orthorhombic hafnium zirconium cobalt hydride (HfZrCo₂H₆) in Amm2, No. 38 | r2SCAN | H 1s electron count per atom (filled states) 1.2 | band center ε_1s − EF of occupied H states -7.16 eV
NdCu2In in Fm-3m | r2SCAN | G 34.3 GPa | tensile modulus 91.0 GPa | lateral contraction ratio ν 0.33 | density ρ 8.40 g/cm^3 | bulk modulus −V(∂P/∂V) 87.1 GPa | universal anisotropy index A^U 0.05